First-principles data

According to CHGNet 0.3.0 (machine-learned potential), Pb<sub>2</sub>ZrSnO<sub>6</sub> (P4mm, No. 99) (at 7.5 GPa) has an enthalpy relative to the Fm-3m structure of 1.14 meV/atom.